Simulation summary

Task: estimate the DFT (PBE) result for cubic Sr2HfTiO6 (space group Fm-3m) (remark: doubtful: the cell and its end members may not have kept one structure).
Answer: energy of mixing ΔE_mix (reference states: SrTiO3 and SrHfO3, both in space group Pm-3m) 4.534 meV/atom